Simulation summary

* gas-phase dissociative electron attachment e⁻ + MoCpCl → MoCl + Cp⁻: PBE0-D3(BJ)//ωB97X-D3(BJ) (remark: not checked against measurements) thermochemical threshold at 0 K 2.00 eV
* aluminium nitride (AlN) in P6$_3$mc, ordered alloy with Ga substituting for 1 of 8 Al atoms, wurtzite structure, neutral Al7GaN8 cell of symmetry P3m1, in shear on (10-10) along [-12-10], other stresses relaxed: r2SCAN ΔV/V$_0$ at shear strain γ = 21% -1.9 %, ΔV/V$_0$ at shear strain γ = 24.5% -2.8 %, ΔV/V$_0$ at shear strain γ = 26.2% -3.4 %, ΔV/V$_0$ at shear strain γ = 28% -4.2 %
* gaseous Si(OMe)3, name: trimethoxosilicon: ωB97X-D3(BJ) Si–O distance (center to ligand) 1.641 angstrom, ∠O–Si–O 108 degrees
* gas-phase dissociative ionization e⁻ + CpH → Cp⁺ + H + 2 e⁻, parent molecule: cyclopentadiene: B2GP-PLYP-D3(BJ)//ωB97X-D3(BJ) (remark: this method's mean absolute error is over its lab check's limit) thermochemical threshold at 0 K 11.59 eV
* bare (111) face of copper, reaction [I]* + Ru(EtCp)2 → EtCp* + [I]Ru(EtCp) (Ru(EtCp)2 = bis(ethylcyclopentadienyl)ruthenium) at a full inhibitor layer of iodoethane (bound by EtI → C2H5* + I*; 2.7 per nm²), less one molecule per cell,, 1.48 nm² cell: r2SCAN+rVV10 (remark: an unconfirmed saddle) Bader charge on the reacting Cu atom in the transition state 0.10 e, Bader charge on the reacting I atom in the transition state -0.35 e, Bader charge on the reacting Ru atom in the transition state 0.66 e
* the aqueous equilibrium [Cu(H2O)6]²⁺ + C2H3N3 ⇌ [Cu(C2H3N3)(H2O)5]²⁺ + H2O, ligand, in any protonation state: 1,2,4-triazole: ωB97M-V/SMD//B3LYP-D4 with no outer waters (remark: this method missed its lab check; the method's mean absolute error on like measurements is 8.1 log units) log10 of the stability constant at 25 °C 3.5, standard Gibbs free energy of reaction at 25 °C -19.8 kJ/mol
* gaseous PMe⁺, doublet, cation of: methylphosphorus: ωB97X-D3(BJ) energy of zero-point vibrations 0.918 eV, lowest harmonic frequency 351 1/cm, max. harmonic vib. freq. 3147 1/cm
* the fcc Cu(111) / about 10 Å of melt-quenched TiN / fcc Cu(111) junction, the lowest in energy of 3 small samples, listed from the bottom up, close-packed rows parallel, the two leads aligned: r2SCAN (remark: a learned potential made the glass) Bader charge of interlayer Ti, averaged over atoms 1.73 e, Bader charge of interlayer N, averaged over atoms -1.67 e